Calculated properties

Compound & Space group & System & Functional & Result \\
\hline
HfLa2O6Ti & P2_1/c & - & DFT (r2SCAN) & density 7.42 g/cm³; energy above competing phases 75 meV/atom; cohesive energy 7.13 eV/atom \\
LaTa2O6 & Fm-3m & - & DFT (r2SCAN) & volume 13.8 Å³/atom \\
vanadium trifluoride & C2/c & - & DFT (r2SCAN) & magnetisation 0.00 T; lead of parallel spins over the best other order -3.3 meV per magnetic atom \\
Ag2ClI & R32 & - & DFT (r2SCAN) & density 4.06 g/cm³; energy above competing phases 90 meV/atom; cohesive energy 2.46 eV/atom \\
LaCr3O6 & R3 & - & DFT (PBE) & energy of formation -2.27 eV/atom \\
C5VW4 & R-3m & - & DFT (r2SCAN) & density 13.97 g/cm³; energy above competing phases 80 meV/atom; cohesive energy 7.64 eV/atom; states at Fermi level 0.29 per eV per atom \\
LiN2P & I-42d & - & HSEsol & calculated least direct gap 5.95 eV; density 3.00 g/cm³; energy above competing phases -214 meV/atom \\
EuGeSi & I4_1md & - & DFT (r2SCAN) & shear modulus 38 GPa; Young's modulus 94 GPa \\
Li2O3Re & C2/m & - & r²SCAN linear response, Monte Carlo & Néel temperature by linear response 162 K \\
BaLaMnFeO6 & P4/nmm & - & DFT (r2SCAN) & largest atomic moment 3.76 μB; magnetisation 0.00 T; lead of parallel spins over the best other order -12 meV per magnetic atom \\
B2KO6P & Ama2 & - & hybrid DFT (HSE06) & calculated band gap 8.25 eV \\
CsKPb2F6 & I-42m & - & DFT (r2SCAN) & energy of formation -2.66 eV/atom \\
Co4MnSe4 & R3m & - & DFT (r2SCAN) & density 5.58 g/cm³; energy above competing phases 160 meV/atom; cohesive energy 3.83 eV/atom; states at Fermi level 0.31 per eV per atom \\
F6MoNb & P4/mmm & - & r²SCAN+U & volume 17.6 Å³/atom \\
Ga3HfNi12 & P4/mmm & - & DFT (r2SCAN) & energy of formation -0.33 eV/atom \\
YRu2Be2 & I4/mmm & no spin & DFT (r2SCAN) & density 6.94 g/cm³; cohesive energy 5.04 eV/atom; states at Fermi level 0.75 per eV per atom \\